Simulation summary

| Compound | Space group | Case | Functional | Result |
|---|---|---|---|---|
| tetragonal VPt8 | I4/mmm | (211) face | r²SCAN | surface energy 2.10 J/m² |
| alpha-BaZr(PO4)2 | C2/m | - | HSE06 | calculated least direct gap 6.22 eV |
| NbNiAl | Imma | - | r²SCAN | magnetic moment 0.00 μB per atom |
| monoclinic Mn6N | C2/m | - | r²SCAN | largest atomic moment 3.29 μB; magnetisation 0.00 T; size of the spin polarisation at Fermi level 0.00 %; lead of parallel spins over the best other order -206 meV per magnetic atom |